DFT results

C12H8Ag2FeN8(0 1 0) slab (C2/c, #15), terminated by half a layer of H, with 2 C, 2 N, half a layer of H and 2 C beneath, from the bulk band edges
functional: r²SCAN+rVV10
electron affinity: 3.15 eV

hexagonal Y2O2S (P-3m1), N on S's site
functional: HSE06
transition level above valence band (+1/0): 0.94 eV
transition level below conduction band (+1/0): 3.20 eV
transition level above valence band (0/-1): 1.52 eV
transition level below conduction band (0/-1): 2.62 eV

β-TeO3, tellurium interstitial
functional: DD-RSH-CAM
transition level above valence band (+6/+5): 1.25 eV
transition level below conduction band (+6/+5): 2.81 eV
transition level above valence band (+5/+4): 1.27 eV
transition level below conduction band (+5/+4): 2.79 eV
transition level above valence band (+4/+2): 2.71 eV
transition level below conduction band (+4/+2): 1.35 eV

Pb2Ti3O8 (C2/m, #12), hydrogen at an interstitial site
functional: HSE06
transition level above valence band (+1/0): 2.47 eV
transition level below conduction band (+1/0): 0.34 eV
transition level above valence band (0/-1): 2.66 eV
transition level below conduction band (0/-1): 0.16 eV

cubic Y2O3, defect pair of substitutional fluorine on the oxygen site and substitutional silicon on the yttrium site
functional: HSE06
metastable transition level above valence band (+2/+1): 4.63 eV
metastable transition level below conduction band (+2/+1): 1.03 eV
metastable transition level above valence band (+1/0): 3.94 eV
metastable transition level below conduction band (+1/0): 1.72 eV

TiSn3O8 (Immm, #71), substitutional niobium on the titanium site
functional: r²SCAN with HSE06 band edges
remark: further charges may be stable
zero phonon line (hole capture at charge 0): 2.90 eV
relaxation energy (hole capture at charge 0): 0.75 eV
mean phonon energy (hole capture at charge 0): 81 meV
lower bound on the Huang Rhys factor (hole capture at charge 0): 9.3
classical barrier to nonradiative capture (hole capture at charge 0): 1.53 eV
emission peak if radiative (hole capture at charge 0): 2.14 eV

YAG (Y3Al5O12) (Ia-3d, #230), substitutional titanium on the aluminum site, 16a position with (x, y, z) = (0, 0, 0)
functional: r²SCAN with HSE06 band edges
emission width at 300 K (hole capture at charge 0): 0.75 eV

MnIr5 (P2/m), (10-1) surface, ending in half a plane of Mn over Ir
functional: r2SCAN
tensile surface stress averaged over directions: 2.6 N/m